Simulation summary

1. WErN<sub>2</sub> (space group Pnma, no. 62): r2SCAN meta-GGA (remark: 4f moments left out) net moment 0.00 μB/atom
2. (01-15)-oriented Zn<sub>2</sub>Nd<sub>2</sub>Te surface (space group R-3m, no. 166): r2SCAN meta-GGA adsorption energy of whole H2 in r2SCAN -0.12 eV
3. Sc<sub>6</sub>CN<sub>2</sub> (space group C2/m, no. 12), Li interstitial: r2SCAN meta-GGA binding energy of one added Li atom -2.19 eV, voltage for one added Li atom -2.19 V, volume that one added Li atom takes up 13.3 Å³, change of the cell's net moment with one Li atom added 0.00 μB
4. CALYO (space group I4mm, no. 107): r2SCAN+rVV10 density-of-states mass of the electrons 0.59 mₑ, density-of-states mass of the holes 3.19 mₑ, electrons' least distance to the next band, among the states near their edge 1.51 eV, electron mass in the lightest direction 0.54 mₑ, electron mass in the heaviest direction 0.74 mₑ, distance from the electrons' edge to the other spin's 0.00 eV